[PBEsol] Mg2HfSiAs4 (I-4), Ga substituting for Si, 1 in 4 (remark: doubtful): net spin moment of the cell = 0.393 μB, largest spin moment on one atom = 0.030 μB
[PBEsol] Al3NPAs (Imm2), neutral As interstitial, 30-atom cell: net spin moment of the cell = 0.996 μB, largest spin moment on one atom = 0.208 μB
[RPBE] InAl3O6 (R3, #146), neutral V_Al defect (site 2 of 3), 40-atom cell: net spin moment of the cell = 3 μB, largest spin moment on one atom = 0.309 μB
[PBE] Li4AgF5 (R-3m), Pb substituting for Ag, 1 in 4 (remark: doubtful: the moment doesn't fit the electron count, so bands are partly filled on this k-mesh): net spin moment of the cell = 0.798 μB, largest spin moment on one atom = 0.091 μB
[r²SCAN+D3(BJ)] Ga5PAs4 (Cm, #8), neutral V_As defect (site 1 of 4), 30-atom cell (remark: doubtful): net spin moment of the cell = 1 μB, largest spin moment on one atom = 0.105 μB
[PBEsol+D3(BJ)] Al2NP (R3m, #160), neutral V_P defect, under +0.75% of biaxial strain in the (0001) plane (on the ordered crystal's own axes), 28-atom cell: net spin moment of the cell = 0.926 μB, largest spin moment on one atom = 0.333 μB
[rSCAN] Al2Ga2AsPSb2 (Pm, #6), neutral Al_Sb defect (site 2 of 2), 32-atom cell (remark: doubtful: the moment doesn't fit the electron count, so bands are partly filled on this k-mesh): net spin moment of the cell = 0.707 μB, largest spin moment on one atom = 0.053 μB
[PBEsol] Cs2Ni3P2I2 (Fmm2, #42), Cu_Ni defect (site 2 of 2), 16.7% Cu (remark: doubtful: the moment doesn't fit the electron count, so bands are partly filled on this k-mesh): net spin moment of the cell = 0.703 μB, largest spin moment on one atom = 0.086 μB
[PBE+D3(BJ)] smithsonite (ZnCO3), Au_Zn defect, 1 in 6: net spin moment of the cell = 1 μB, largest spin moment on one atom = 0.498 μB
[PBE] CdZn5O6 (Pmm2), neutral Zn vacancy (site 2 of 3), 24-atom cell (remark: doubtful: the moment doesn't fit the electron count, so bands are partly filled on this k-mesh): net spin moment of the cell = 1.88 μB, largest spin moment on one atom = 0.301 μB
[PBEsol] α-NaAlO2 (R-3m), neutral Al vacancy, under +1.2% of biaxial strain in the (0001) plane (on the ordered crystal's own axes), 28-atom cell: net spin moment of the cell = 3 μB, largest spin moment on one atom = 0.413 μB
[r2SCAN] KInTe2 (I4/mcm), neutral K-on-In antisite, 32-atom cell: net spin moment of the cell = 1.997 μB, largest spin moment on one atom = 0.176 μB
[LDA] SnSiO4 (Cmmm, #65), neutral V_Si defect, under +2% of biaxial strain in the (001) plane ({001} on the underlying tetragonal axes), 24-atom cell: net spin moment of the cell = 3.943 μB, largest spin moment on one atom = 0.585 μB
[r²SCAN+D3(BJ)] W3MoSe8 (P-6m2), neutral W vacancy (site 2 of 2), 36-atom cell (remark: doubtful): net spin moment of the cell = 0.000 μB
[r²SCAN+D3(BJ)] Hf2ZrS5Se (P3m1, #156), I_Se defect, 1 in 4 (remark: doubtful): net spin moment of the cell = 0.318 μB, largest spin moment on one atom = 0.036 μB
[PBEsol] NbWCo4 (F-43m, #216), Fe_W defect, 1 in 4 (remark: doubtful): net spin moment of the cell = 10.59 μB